Calculated properties

Compound	Space group	System	Method	Result	lab value
NaHg₂AlS₄	I4̄2m, #121	-	PET-OMat-S+D3(BJ) (machine-learned potential)	VRH shear modulus G 12.56 GPa; Young's modulus E in the Hill approximation 34.64 GPa; elastic stiffness constant C11 70.81 GPa; elastic stiffness constant C12 49.87 GPa; elastic stiffness constant C13 43.78 GPa; elastic stiffness constant C33 44.36 GPa	-
zinc-blende CdTe	F4̄3m, #216	at 1 GPa	DFT-PBEsol	VRH shear modulus G 13.56 GPa; Young's modulus E in the Hill approximation 37.05 GPa; elastic stiffness constant C11 56.91 GPa; elastic stiffness constant C12 40.75 GPa; elastic stiffness constant C44 19.19 GPa	CdTe (F-43m) at ambient pressure: shear modulus = 14.2 GPa, C11 = 52.5 GPa, C12 = 36.8 GPa (298 K), C44 = 20.44 GPa (single crystal, 293 K, ultrasonic); CdTe (zincblende, F-43m) at ambient pressure: Young's modulus = 37 GPa
CuZnHgBTe₄	I4̄, #82	-	MACE-MPA-0 (machine-learned potential)	VRH shear modulus G 19.45 GPa; Young's modulus E in the Hill approximation 51.16 GPa; elastic stiffness constant C11 63.59 GPa; elastic stiffness constant C12 38.10 GPa; elastic stiffness constant C13 37.76 GPa; elastic stiffness constant C33 61.14 GPa	-
ordered Zn₀.₅Hg₀.₅TiO₃	R3, #146	-	MACE-MPA-0 (machine-learned potential)	VRH shear modulus G 27.68 GPa; Young's modulus E in the Hill approximation 78.13 GPa; Γ-point frequency of the computational cell's topmost phonon branch 660.5 cm⁻¹; VRH Poisson's ratio 0.412; longitudinal acoustic velocity (polycrystalline average) 5.312 km/s; polycrystalline shear wave velocity 2.059 km/s	-
Au₂GeSe₂Te	Imm2, #44	-	PET-OMAD-S (machine-learned potential)	VRH shear modulus G 11.77 GPa; Young's modulus E in the Hill approximation 33.22 GPa; VRH Poisson's ratio 0.412; longitudinal acoustic velocity (polycrystalline average) 3.155 km/s; polycrystalline shear wave velocity 1.222 km/s; Debye temperature derived from elastic moduli 138.5 K	-
LaLu₂Y₃Bi₆	C2/m, #12	-	MACE-MPA-0 (machine-learned potential)	VRH shear modulus G 29.29 GPa; Young's modulus E in the Hill approximation 73.90 GPa; Γ-point frequency of the computational cell's topmost phonon branch 147.7 cm⁻¹; energy of mixing ΔE_mix (reference states: LaYBi₂ and LuYBi₂, both in space group R3̄m) 7.488 meV atom⁻¹; VRH Poisson's ratio 0.261; longitudinal acoustic velocity (polycrystalline average) 3.234 km/s	-
KLaSn2O6	C2/m	-	MACE-MPA-0 (machine-learned potential)	VRH shear modulus G 30.32 GPa; Young's modulus E in the Hill approximation 80.85 GPa; VRH Poisson's ratio 0.333; longitudinal acoustic velocity (polycrystalline average) 5.210 km/s; polycrystalline shear wave velocity 2.607 km/s; Debye temperature derived from elastic moduli 326.1 K	-
RbPS₃	Immm, #71	-	DFT-PBEsol	VRH shear modulus G 5.19 GPa; Young's modulus E in the Hill approximation 13.37 GPa; VRH Poisson's ratio 0.287; longitudinal acoustic velocity (polycrystalline average) 2.578 km/s; polycrystalline shear wave velocity 1.409 km/s	-
ordered CaZn₁.₅Cd₀.₅GaAl	C2, #5	-	PET-OMat-S (machine-learned potential)	VRH shear modulus G 27.85 GPa; Young's modulus E in the Hill approximation 71.01 GPa; Γ-point frequency of the computational cell's topmost phonon branch 263.0 cm⁻¹; energy of mixing ΔE_mix (reference states: CaZn₂GaAl and CaCd₂GaAl, both in space group Imm2) 11.46 meV atom⁻¹; VRH Poisson's ratio 0.275; longitudinal acoustic velocity (polycrystalline average) 4.355 km/s	-
NbRu₅Si₄	P4/mmm, #123	-	PET-OMat-S (machine-learned potential)	VRH shear modulus G 87.38 GPa; Young's modulus E in the Hill approximation 233.4 GPa; elastic stiffness constant C11 434.1 GPa; elastic stiffness constant C12 120.0 GPa; elastic stiffness constant C13 166.7 GPa; elastic stiffness constant C33 353.3 GPa	-
B₄PAs₂Sb	Pmm2, #25	-	PET-OMAD-S (machine-learned potential)	VRH shear modulus G 100.5 GPa; Young's modulus E in the Hill approximation 240.9 GPa; VRH Poisson's ratio 0.198; Vickers hardness H_V from an empirical formula 15.18 GPa; longitudinal acoustic velocity (polycrystalline average) 7.219 km/s; polycrystalline shear wave velocity 4.429 km/s	-
ordered Si₀.₅Sn₀.₅	Pmma, #51	-	DFT-r2SCAN	VRH shear modulus G 39.35 GPa; Young's modulus E in the Hill approximation 97.60 GPa; VRH Poisson's ratio 0.240; Vickers hardness H_V from an empirical formula 5.942 GPa; longitudinal acoustic velocity (polycrystalline average) 5.044 km/s; polycrystalline shear wave velocity 2.950 km/s	-
SrGeTe₂	R3̄m, #166	-	PET-MAD-S 1.6 (machine-learned potential)	VRH shear modulus G 26.03 GPa; Young's modulus E in the Hill approximation 64.86 GPa; elastic stiffness constant C11 72.23 GPa; elastic stiffness constant C12 19.67 GPa; elastic stiffness constant C13 32.00 GPa; elastic stiffness constant C33 72.66 GPa	-
FePt₂Sb	I4/mmm, #139	-	SevenNet-l3i5 (machine-learned potential)	VRH shear modulus G 29.81 GPa; Young's modulus E in the Hill approximation 84.42 GPa; elastic stiffness constant C11 188.6 GPa; elastic stiffness constant C12 140.1 GPa; elastic stiffness constant C13 158.3 GPa; elastic stiffness constant C33 247.1 GPa	-
InGa5Sb6	R3	-	PET-OMAD-S (machine-learned potential)	VRH shear modulus G 24.51 GPa; Young's modulus E in the Hill approximation 62.66 GPa; elastic stiffness constant C11 82.01 GPa; elastic stiffness constant C12 34.69 GPa; elastic stiffness constant C13 23.63 GPa; elastic stiffness constant C33 95.68 GPa	-
Al₂CoRh₃Ni₂	Fmmm, #69	-	PET-OMat-S (machine-learned potential)	VRH shear modulus G 71.37 GPa; Young's modulus E in the Hill approximation 190.3 GPa; Γ-point frequency of the computational cell's topmost phonon branch 359.7 cm⁻¹; VRH Poisson's ratio 0.333; longitudinal acoustic velocity (polycrystalline average) 5.684 km/s; polycrystalline shear wave velocity 2.844 km/s	-